When gallium-site iron next to gallium-site calcium (Fe_Ga–Ca_Ga) in GaN (charge -1, spin 5/2, about Cs symmetry, nucleus: Ga with 4 N at 1.94 to 1.95 Å, 3.15 Å from the atom with the most spin, mean of 2 alike) is calculated with hybrid DFT (HSE06), the quadrupole coupling eQVzz/h of ⁶⁹Ga is -1.51 MHz, the field-gradient asymmetry η is 0.54, the net spin on the atom (in its Voronoi cell) is 0.008 electrons, the net s spin on the atom (in its PAW sphere) is 0.002 electrons, the net p spin on the atom (in its PAW sphere) is 0.004 electrons and the net d spin on the atom (in its PAW sphere) is 0.003 electrons.